First-principles data

Q: What does CCSD(T)//ωB97X-D3(BJ) give for electron-impact ion-pair formation from gas-phase AlCl(SH) giving Al(SH)⁺ and Cl⁻ (remark: not checked against measurements)?
A: The thermochemical threshold energy at 0 K is 8.34 eV.

Task: estimate the CCSD(T)//ωB97X-D3(BJ) result for the gas-phase dissociative electron attachment e⁻ + SiMeCl2 → SiMeCl⁻ + Cl (remark: not checked against measurements).
Answer: thermochemical threshold energy at 0 K 2.46 eV

Task: estimate the r2SCAN-D4//ωB97X-D3(BJ) result for the gas-phase dissociative electron attachment e⁻ + GaH2(OSiMe3) → GaH(OSiMe3) + H⁻ (remark: not checked against measurements).
Answer: thermochemical threshold energy at 0 K 2.52 eV

Q: What does CCSD(T)//ωB97X-D3(BJ) give for NH₂⁻ formation from CoF₂(NH₂) by gas-phase DEA with loss of neutral CoF₂ (remark: not checked against measurements)?
A: The thermochemical threshold energy at 0 K is 1.00 eV.

Task: estimate the B2GP-PLYP-D3(BJ)//ωB97X-D3(BJ) result for the loss of H⁻ from CF₃COOH on gas-phase electron attachment to leave neutral CF₃CO₂ (parent molecule: trifluoroacetic acid) (remark: not checked against measurements).
Answer: thermochemical threshold energy at 0 K 4.17 eV

Task: estimate the PBE0-D3(BJ)//ωB97X-D3(BJ) result for the loss of F⁻ from SiFBrI on gas-phase electron attachment to leave neutral SiBrI (remark: not checked against measurements).
Answer: thermochemical threshold energy at 0 K 1.44 eV

Q: What does B2GP-PLYP-D3(BJ)//ωB97X-D3(BJ) give for the gas-phase reaction e + Co(CO)(NO)(PH₃) → PH₃⁺ + Co(CO)(NO) + 2e (remark: not checked against measurements)?
A: The thermochemical threshold energy at 0 K is 10.95 eV.

Q: What does r2SCAN-D4//ωB97X-D3(BJ) give for dissociative electron capture by gaseous RhO₂ to give RhO⁻ and atomic oxygen (remark: not checked against measurements)?
A: The thermochemical threshold energy at 0 K is 3.10 eV.

Task: estimate the r2SCAN-D4//ωB97X-D3(BJ) result for the reaction SFBr(g) + e⁻ → SF⁺(g) + Br(g) + 2e⁻ (remark: not checked against measurements).
Answer: thermochemical threshold energy at 0 K 12.41 eV

Task: estimate the B2GP-PLYP-D3(BJ)//ωB97X-D3(BJ) result for the gas-phase ion-pair formation e⁻ + InCpMe2 → InMe2⁺ + Cp⁻ + e⁻ (remark: not checked against measurements).
Answer: thermochemical threshold energy at 0 K 6.65 eV

Q: What does B2GP-PLYP-D3(BJ)//ωB97X-D3(BJ) give for the gas-phase dissociative electron attachment e⁻ + Rh(hfac)(C2H4)2 → Rh(C2H4)2 + hfac⁻ (hfac: hexafluoroacetylacetonato) (remark: not checked against measurements)?
A: The thermochemical threshold energy at 0 K is 0.21 eV.

Task: estimate the PBE0-D3(BJ)//ωB97X-D3(BJ) result for the gas-phase dissociative electron attachment e⁻ + CF3CF=CHF → CHF=CF + CF3⁻ (parent molecule: (Z)-1,2,3,3,3-pentafluoropropene) (remark: not checked against measurements).
Answer: thermochemical threshold energy at 0 K 3.01 eV

Task: estimate the B2GP-PLYP-D3(BJ)//ωB97X-D3(BJ) result for the gas-phase dissociative electron attachment e⁻ + BH(CO) → B(CO) + H⁻ (remark: not checked against measurements).
Answer: thermochemical threshold energy at 0 K 3.89 eV

Q: What does B2GP-PLYP-D3(BJ)//ωB97X-D3(BJ) give for the gas-phase dissociative electron attachment e⁻ + GaMe2Br → GaMe2 + Br⁻ (remark: not checked against measurements)?
A: The thermochemical threshold energy at 0 K is 0.90 eV.

Task: estimate the r2SCAN-D4//ωB97X-D3(BJ) result for the gas-phase dissociative electron attachment e⁻ + InH(OMe) → InH + OCH3⁻ (remark: not checked against measurements).
Answer: thermochemical threshold energy at 0 K 0.48 eV

Q: What does ωB97M-V//ωB97X-D3(BJ) give for the gas-phase dissociative electron attachment e⁻ + Fe(CO)3(CNMe) → Fe(CO)3 + CNMe⁻ (as loosely held pieces) (CNMe: methyl isocyanide) (remark: not checked against measurements; a ground state's spin is unsure)?
A: The thermochemical threshold energy at 0 K is 1.76 eV.

Task: estimate the r2SCAN-D4//ωB97X-D3(BJ) result for electron-impact ion-pair formation from gas-phase WH₅ giving WH₄⁺ and H⁻ (remark: not checked against measurements).
Answer: thermochemical threshold energy at 0 K 10.66 eV

Task: estimate the ωB97M-V//ωB97X-D3(BJ) result for the gas-phase reaction e + SeH(NCO) → NCO⁺ + SeH + 2e (remark: not checked against measurements).
Answer: thermochemical threshold energy at 0 K 14.10 eV

Q: What does B2GP-PLYP-D3(BJ)//ωB97X-D3(BJ) give for the ionizing collision of an electron with a free MnBr molecule yielding Mn + Br⁺ + 2e (remark: not checked against measurements; includes a large, rough spin-orbit shift)?
A: The thermochemical threshold energy at 0 K is 14.52 eV.

Task: estimate the PBE0-D3(BJ)//ωB97X-D3(BJ) result for dissociative electron capture by gaseous Nb(O)H₃ to give NbH₃⁻ and atomic oxygen (remark: not checked against measurements).
Answer: thermochemical threshold energy at 0 K 6.32 eV

Task: estimate the B2GP-PLYP-D3(BJ)//ωB97X-D3(BJ) result for the gas-phase dissociative electron attachment e⁻ + Ir(CO)(PMe3) → Ir(CO)⁻ + PMe3 (remark: not checked against measurements; includes a large, rough spin-orbit shift).
Answer: thermochemical threshold energy at 0 K 1.03 eV

Q: What does r2SCAN-D4//ωB97X-D3(BJ) give for the gas-phase ion-pair formation e⁻ + SnMe2Br → SnMe2⁺ + Br⁻ + e⁻ (remark: not checked against measurements)?
A: The thermochemical threshold energy at 0 K is 6.90 eV.

Task: estimate the PBE0-D3(BJ)//ωB97X-D3(BJ) result for the gas-phase dissociative electron attachment e⁻ + OEt → HCHO + CH3⁻ (parent molecule: ethoxyl radical) (remark: not checked against measurements; a structure keeps a stray imaginary mode).
Answer: thermochemical threshold energy at 0 K 0.83 eV

Q: What does PBE0-D3(BJ)//ωB97X-D3(BJ) give for the gas-phase dissociative ionization e⁻ + TeH → Te + H⁺ + 2 e⁻ (remark: not checked against measurements)?
A: The thermochemical threshold energy at 0 K is 16.35 eV.